Computed values

Task: estimate the rev-vdW-DF2 result for an atomically thin sheet of Sb2PCl2I.
Answer: electron affinity χ 4.12 eV

Q: What does PBE+D3(BJ) give for an atomically thin sheet of Al4TeSSe2 (remark: doubtful)?
A: The electron affinity χ is 3.74 eV.

Q: What does PBEsol+SOC give for an atomically thin sheet of ScAlO3 (remark: doubtful)?
A: The electron affinity χ is 5.74 eV.

Q: What does LAK give for an atomically thin sheet of YI3?
A: The electron affinity χ is 3.28 eV.

Q: What does DFT-PBE give for an atomically thin sheet of Ge2BiSb3Te8 (strained +0.75% along both in-plane axes) (remark: doubtful)?
A: The electron affinity χ is 4.39 eV.

Task: estimate the DFT-PBEsol result for an atomically thin sheet of GeS2.
Answer: electron affinity χ 4.17 eV

Q: What does DFT-PBEsol give for an atomically thin sheet of SnS (strained -0.75% along both in-plane axes)?
A: The electron affinity χ is 3.20 eV.

Q: What does DFT-PBE give for an atomically thin sheet of MgMnCl4?
A: The electron affinity χ is 4.41 eV.

Task: estimate the DFT (LDA) result for an atomically thin sheet of AlS (cell parameters taken from AlSe).
Answer: electron affinity χ 3.68 eV

Task: estimate the r2SCAN+rVV10 result for an atomically thin sheet of Fe2SbPSe6 (strained +6% along both in-plane axes) (remark: doubtful).
Answer: electron affinity χ 4.42 eV

Task: estimate the LAK result for a sheet of MoSe2.
Answer: electron affinity χ 4.08 eV

Task: estimate the DFT-HSE06 result for a sheet of WS2.
Answer: electron affinity χ 3.80 eV

Q: What does DFT-PBEsol give for a sheet of CdMg3O4 (remark: doubtful)?
A: The electron affinity χ is 3.13 eV.

Task: estimate the AM05 result for an atomically thin sheet of ScSbTe3 (remark: doubtful).
Answer: electron affinity χ 3.32 eV

Task: estimate the DFT-PBEsol result for an atomically thin sheet of ordered MoS1.5Se0.5 (strained -1% along both in-plane axes) (remark: doubtful).
Answer: electron affinity χ 3.76 eV

Task: estimate the DFT-PBEsol result for an atomically thin sheet of SnZrF6 (strained -0.5% along both in-plane axes).
Answer: electron affinity χ 2.01 eV

Task: estimate the DFT-PBE result for an atomically thin sheet of BiI3.
Answer: electron affinity χ 4.03 eV

Q: What does HSE06@PBE give for a sheet of WMoSe4 (+1.2% biaxial strain in its plane) (remark: doubtful: the step to a band edge, which was taken from another method's bands, may not hold here)?
A: The electron affinity χ is 3.37 eV.

Q: What does DFT-r2SCAN give for an atomically thin sheet of SnCdSe2 (uniaxial strain of +3% parallel to the shortest primitive vector, no Poisson relaxation) (remark: doubtful)?
A: The electron affinity χ is 4.21 eV.

Q: What does DFT (LDA) give for an atomically thin sheet of ordered SnS1.5Se0.5 (strained +2% along both in-plane axes) (remark: doubtful)?
A: The electron affinity χ is 5.55 eV.

Q: What does optB88-vdW give for an atomically thin sheet of PbSe?
A: The electron affinity χ is 3.30 eV.

Q: What does MS2 give for a sheet of WMoS2Te2 (+4% biaxial strain in its plane) (remark: doubtful)?
A: The electron affinity χ is 5.20 eV.

Task: estimate the PBEsol+D3 result for an atomically thin sheet of CuI.
Answer: electron affinity χ 1.99 eV

Task: estimate the DFT-PBE result for an atomically thin sheet of MoSSe (remark: doubtful).
Answer: electron affinity χ 4.45 eV